Computed values

According to RPA@PBEsol//r²SCAN+rVV10, HCl adsorbed on α-cristobalite SiO2(101) with 4.9 OCH3 per nm² (coverage 0.61 per nm², intact) (remark: not checked against measurements) has an adsorption energy E$_{ads}$ (negative = exothermic) of -0.25 eV.
At the ωB97M-V//r²SCAN+rVV10 level, atomic Cl adsorbed on hydroxylated monoclinic HfO2(001), with 7.6 bridging OH per nm² (coverage 0.95 per nm²) (remark: not checked against measurements) shows an adsorption energy E$_{ads}$ (negative = exothermic) of -1.00 eV and a binding energy relative to ½ Cl$_2$ (negative = more stable than ½ Cl$_2$) of 0.25 eV.
At the r²SCAN+rVV10 level, AlCl3 adsorbate on Ge(111) with a complete Ge–Cl termination layer (not dissociated, surface concentration 0.80E14 cm-2) (remark: not checked against measurements; counts from the monomer, though the vapour can be largely dimers) shows an adsorption energy E$_{ads}$ (negative = exothermic) of -0.37 eV.
According to HSE06-D3//r²SCAN+rVV10, RuCp2 adsorbed on hydroxylated bixbyite Y2O3(111), with 3.1 bridging OH per nm² (coverage 0.52 per nm², intact) (remark: not checked against measurements) has an adsorption energy E$_{ads}$ (negative = exothermic) of -1.14 eV.
At the optB88-vdW//rev-vdW-DF2 level, surface-bound Al(CH$_3$O)Cl$_2$ on aluminum-terminated Al$_3$Ta(110) (remark: the same calculation in rev-vdW-DF2 missed its lab check) shows an E$_{ads}$ (negative if bound) of -2.84 eV and a formation energy referenced to solid Al and gas-phase CH$_4$, H$_2$O, HCl and H$_2$ of -4.80 eV.
According to rev-vdW-DF2, I adatom on Al/Sc-terminated Al$_3$Sc(111) (remark: this method missed its lab check) has an E$_{ads}$ (negative if bound) of -3.06 eV and an E$_{form}$ using HI gas and H$_2$ gas as references of -1.93 eV.
According to HSE06-D3//r²SCAN+rVV10, SiMe2(NMe2)2 adsorbed on amorphous Si3N4 with 4.3 NH2 and 4.3 NH per nm² (0.86 intact molecules per nm²) (remark: not checked against measurements; one small patch, and a learned potential made the glass; the surface is metastable, as it has a lower form) has an adsorption energy E$_{ads}$ (negative = exothermic) of -0.81 eV.
According to RPBE//rev-vdW-DF2, CHCOH adsorbed on Ir(211) (remark: the same calculation in rev-vdW-DF2 missed its lab check) has an E$_{ads}$ (negative if bound) of -3.06 eV and an energy of formation from CH$_4$(g), H$_2$O(g) and H$_2$(g) of 2.58 eV.
According to rev-vdW-DF2, Mo(N(CH3)2)4 adsorbed on Mo/Si-terminated tetragonal MoSi2(110) (remark: this method missed its lab check) has an E$_{ads}$ (negative if bound) of -4.15 eV and a formation energy ΔE$_f$ with respect to solid molybdenum and gaseous CH$_4$, NH$_3$ and H$_2$ of 5.05 eV.
According to r²SCAN+rVV10//rev-vdW-DF2, MoCl$_5$ adsorbed on NH-precovered Mo(110) with 5.3 NH per nm² (supercell area of 1.12 nm²) (remark: the same calculation in rev-vdW-DF2 missed its lab check on clean surfaces; the layer rearranges into a higher form than its reference, and a lower one may exist; an adsorbed state may be short-lived; it may split as it lands) has an E$_{ads}$ (negative if bound) of -6.40 eV and an adsorption energy relative to that on the clean surface (positive = destabilized) of 0.55 eV.
At the optB88-vdW//rev-vdW-DF2 level, SiCl$_2$ on the (111) surface of copper (remark: the same calculation in rev-vdW-DF2 missed its lab check) shows an E$_{ads}$ (negative if bound) of -1.85 eV and an energy of formation from HCl(g), SiH$_4$(g) and H$_2$(g) of -2.10 eV.
At the rev-vdW-DF2//r²SCAN+rVV10 level, H$_2$ on 2×1-reconstructed Si$_{0.5}$Ge$_{0.5}$(100) with both atoms of each dimer capped by one Cl (0.82 intact molecules per nm²) (remark: not checked against measurements; one random arrangement of the alloy) shows an adsorption energy E$_{ads}$ (negative = exothermic) of -0.04 eV.
According to RPBE-D3//r²SCAN+rVV10, SH on hydroxylated α-Al$_2$O$_3$(0001) with 15.3 bridging OH per nm² (0.73 intact molecules per nm²) (remark: not checked against measurements) has an adsorption energy E$_{ads}$ (negative = exothermic) of -0.62 eV.
At the optB88-vdW//rev-vdW-DF2 level, Al(CH3)3 adsorbed on Al/Ni-terminated NiAl(110) precovered with 1.2 iPr-amd per nm² (1.64 nm² cell, iPr-amd: N,N'-diisopropylacetamidinate) (remark: the same calculation in rev-vdW-DF2 missed its lab check on clean surfaces) shows an E$_{ads}$ (negative if bound) of -0.61 eV.
At the r²SCAN+rVV10 level, SiH2(NEt2)2 adsorbed on fluorinated wurtzite ZnO(10-10), with 11.9 F per nm² (0.50 intact molecules per nm²) (remark: not checked against measurements; the surface is metastable, as it has a lower form; a bond of the surface opens) shows an adsorption energy E$_{ads}$ (negative = exothermic) of -1.69 eV.
At the RPBE//rev-vdW-DF2 level, Si-terminated PtSi(011) slab (axes b < a < c) carrying adsorbed SiCl$_3$CH$_3$ (remark: the same calculation in rev-vdW-DF2 missed its lab check) shows an E$_{ads}$ (negative if bound) of 0.22 eV and a formation energy relative to CH$_4$(g), SiH$_4$(g), HCl(g) and H$_2$(g) of -1.74 eV.
According to rev-vdW-DF2, WO2Br2 adsorbed on W(110) (remark: this method missed its lab check; a bond is so stretched that an adsorbate may be little more than its pieces) has an E$_{ads}$ (negative if bound) of -4.77 eV and a formation energy ΔE$_f$ with respect to solid tungsten and gaseous HBr, H$_2$O and H$_2$ of -5.63 eV.
According to ωB97M-V//r²SCAN+rVV10, SiH3(NMe2) adsorbed on Si(100)-(2×1), with one F on each dimer atom (coverage 0.85 per nm², intact) (remark: not checked against measurements; at best metastable, as a reacted form is lower in r2SCAN+rVV10) has an adsorption energy E$_{ads}$ (negative = exothermic) of -0.53 eV.
At the rev-vdW-DF2//r²SCAN+rVV10 level, AsH$_3$ adsorption on clean P4_2/mnm SnO$_2$(110) (0.78 intact molecules per nm²) (remark: not checked against measurements; depends on the slab's thickness; at best metastable, as a reacted form is lower in r2SCAN+rVV10) shows an adsorption energy E$_{ads}$ (negative = exothermic) of -0.92 eV.
At the rev-vdW-DF2//r²SCAN+rVV10 level, AlCl3 adsorbed at the bare (101) facet of anatase-phase TiO2 (not dissociated, surface concentration 0.86E14 cm-2) (remark: not checked against measurements; counts from the monomer, though the vapour can be largely dimers) shows an adsorption energy E$_{ads}$ (negative = exothermic) of -2.36 eV.
According to rev-vdW-DF2, Al(CH$_3$CH(CH$_2$)CH$_3$)Cl$_2$ adsorbate on RuAl(100) with Al termination (remark: this method missed its lab check) has an E$_{ads}$ (negative if bound) of -2.35 eV and a formation energy ΔE$_f$ with respect to solid aluminum and gaseous CH$_4$, HCl and H$_2$ of -1.97 eV.
According to rev-vdW-DF2, ZrCl4 adsorbed on Ru(0001), with a full layer of H in fcc hollows (coverage 0.99 per nm², intact) (remark: not checked against measurements) has an adsorption energy E$_{ads}$ (negative = exothermic) of -0.41 eV.
At the vdW-DF2 level, Hf(NEtMe)4 adsorbed on TiN(111), with a full layer of O in the places of the next N (0.68 intact molecules per nm²) (remark: not checked against measurements; an idealized termination; a bond of the surface opens) shows an adsorption energy E$_{ads}$ (negative = exothermic) of -2.35 eV.
At the vdW-DF2 level, SiCl$_4$ adsorbed on the clean Re(0001) surface (0.95 intact molecules per nm²) (remark: the same calculation in r2SCAN+rVV10 missed its lab check; at best metastable, as a reacted form is lower in r2SCAN+rVV10) shows an adsorption energy E$_{ads}$ (negative = exothermic) of -0.42 eV.
According to RPBE//rev-vdW-DF2, SiH3I adsorbed on Si-terminated Mo3Si(110) (remark: the same calculation in rev-vdW-DF2 missed its lab check; some starts fell apart, so it may be short-lived) has an E$_{ads}$ (negative if bound) of -0.94 eV and an energy of formation from SiH$_4$(g), HI(g) and H$_2$(g) of -1.56 eV.
At the rev-vdW-DF2//r²SCAN+rVV10 level, ZrCl$_4$ on C-type (bixbyite) In$_2$O$_3$(111) after fluorination to 3.4 bridging F per square nanometre (0.56 intact molecules per nm²) (remark: not checked against measurements; a bond of the surface opens) shows an adsorption energy E$_{ads}$ (negative = exothermic) of -2.10 eV.
According to RPBE//rev-vdW-DF2, surface-bound SiCl$_3$I on silicon-terminated CoSi$_2$(111) (remark: the same calculation in rev-vdW-DF2 missed its lab check) has an E$_{ads}$ (negative if bound) of 0.26 eV and a formation energy relative to HCl(g), SiH$_4$(g), HI(g) and H$_2$(g) of -2.36 eV.
According to r²SCAN+rVV10//rev-vdW-DF2, SiClI$_3$ adsorbed at the Si-terminated (011) face of MnP-structured RhSi, with axes b < a < c (remark: the same calculation in rev-vdW-DF2 missed its lab check; some starts fell apart, so it may be short-lived) has an E$_{ads}$ (negative if bound) of -0.96 eV and a formation energy relative to HCl(g), SiH$_4$(g), HI(g) and H$_2$(g) of -3.82 eV.